First-principles data

formula & space group & theory & orientationally averaged effective hole mass (harmonic average) [m_0] \\
\hline
Li2InGaSSe3 & P1 & r2SCAN & 0.562 \\